DFT results

At the r2SCAN+rVV10 level, Sn3Sb (C222) shows an unscreened Drude plasma frequency ħω_p of 8.47 eV, a smallest principal value of unscreened ħω_p of 8.06 eV, a lowest plasmon frequency of 14.26 eV, a −Re(ε)/Im(ε) at a wavelength of 633 nm of 1.4, a solar absorptivity of the opaque material of 17 % and a visible light transmission (VLT) through a 10 nm film of 14 %.
According to r2SCAN+U, PtFe3Li2O8 (R-3m) has a per-atom electron population of the occupied Fe(3d) states of 5.6, an occupied Fe 3d band center relative to the Fermi level of -6.14 eV, a per-atom electron population of the occupied Pt(5d) states of 7.5, an occupied Pt 5d band center relative to the Fermi level of -3.94 eV, a per-atom electron population of the occupied O(2p) states of 5.1 and an occupied O 2p band center relative to the Fermi level of -3.32 eV.
According to DFT-HSE06, ThSnS (P4/nmm) has a computed band gap with SOC of 0.00 eV.
According to DFT-r2SCAN, BiTi2S (R3m) has a volume of 18.6 A^3/atom.
At the r2SCAN+rVV10 level, MoP2O8 (P21212) shows a m_e* of 6.40 m_0.
According to r2SCAN+U+rVV10, C3H8MnN2O6 (Pna21) has an energy above hull (E_hull) of 177 meV atom⁻¹ and a ρ of 1.86 g/cm³.
According to r2SCAN+rVV10, AmCuCs2Br6 (Fm-3m) has a real part of the dielectric function at 633 nm of 3.5 and an imaginary part of the dielectric constant at a wavelength of 633 nm of 0.09.
At the DFT-r2SCAN level, Zn3Cu2Pd (P4/mmm) shows a per-atom electron population of the occupied Pd(4d) states of 9.6, an occupied Pd 4d band center relative to the Fermi level of -3.32 eV, a per-atom electron population of the occupied Cu(3d) states of 9.8, an occupied Cu 3d band center relative to the Fermi level of -3.39 eV, a per-atom electron population of the occupied Zn(3d) states of 10 and an occupied Zn 3d band center relative to the Fermi level of -7.64 eV.
According to r2SCAN+U shifted to the HSE06 gap, K2Ni(H2P2O7)2·2H2O (P-1) has a direct-transition absorption onset at α = 1 × 10⁴ cm⁻¹ of 6.87 eV, a computed optical absorption onset relative to E_g of 0.60 eV, a direct-transition absorption onset at α = 10 × 10⁴ cm⁻¹ of 7.51 eV, an absorption coefficient at 589 nm from direct transitions of 0.00 per μm and an ideal PCE at 0.5 μm absorber thickness (direct transitions only) of 0.0 %.
According to DFT-r2SCAN, Sn4NiMg (I4/mcm) has an intraband plasma frequency of 5.19 eV, an rms Fermi velocity ⟨v_F²⟩^(1/2) of 8.07 ×10⁵ m/s, a ρ_0 × λ of 15.8 ×10⁻¹⁶ Ω m², a minimum plasma frequency of 4.65 eV, a maximum plasma frequency of 6.14 eV and a product of bulk resistivity and mean free path (ρ_0λ) along the optimal axis of 11.5 ×10⁻¹⁶ Ω m².
At the r2SCAN+rVV10 level, NbRb2Br2Cl4 (I4/mmm) shows a formation energy per atom of -1.85 eV/atom.
According to DFT-r2SCAN, Sc2Ni12P7 (P-6) has an ε″ (interband, 3 eV) of 12 and an ε″ (interband, 5 eV) of 7.6.
According to r2SCAN shifted to the HSE06 gap, BaBeTiO4 (Cm) has a refractive index in the long-wavelength limit of 1.81, an ε_inf of 3.28, a refractive index at a wavelength of 589 nm of 1.84, a Δn (long-wavelength limit) of 0.023, a Δn at 589 nm of 0.025 and an Abbe coefficient of 39.
According to DFT-r2SCAN, CuLi2Cl4 (C2/m) has a Cu–Cl nearest-neighbor distance of 2.29 Å and a Li–Cl nearest-neighbor distance of 2.49 Å.
At the DFT-HSE06 level, Hg2Ge2As3P (C2) shows a computed band gap with SOC of 0.00 eV.
At the DFT-r2SCAN level, Zn2ScY6 (C2/m) shows a Curie–Weiss temperature of 84 K.